Simulation summary

## ScGe2TaO8 (I-4m2)
r2SCAN results
electron effective mass m*: 1.48 m0

## Cd5ZnSe2Te4 (P3m1)
PET-OMAD-S (machine-learned potential) results
volume per atom: 31.1 Å³/atom

## Mg3Ir2RhGa3 (P-62m)
vdW-DF-cx results
volume per atom: 15.7 Å³/atom

## CoNbO3 (R-3)
PET-OMat-S (machine-learned potential) results
remark: not the ground state
wavenumber of the lowest-lying optical phonon at the Brillouin zone centre (negative if imaginary): 141.8 cm^-1

## Cd2AsCl (I-42d)
PBEsol results
remark: without LO-TO splitting
highest optical phonon frequency at Γ: 245 cm^-1

## MoRu2Si (P4/mmm)
PBEsol+DMFT results
largest paramagnetic-state d-shell local moment at long times: 0.100 Bohr magnetons
maximum equal-time d-shell moment: 1.777 Bohr magnetons
effective mass enhancement: 1.134

## HgB2C8N8 (P-3m1), (0001) plane strained biaxially by +1.5%
rVV10 results
wavenumber of the lowest-lying optical phonon at the Brillouin zone centre (negative if imaginary): 33.03 cm^-1

## HfNbCu (P4/nmm), at the lattice parameters of HfMoCu
HSE06 results
wavenumber of the lowest-lying optical phonon at the Brillouin zone centre (negative if imaginary): 64.71 cm^-1